DFT results

Cd3HgZn2Te6 (P3m1) / HSE06 hybrid DFT / lowest zone-center optical phonon frequency (negative if imaginary): 18.91 1/cm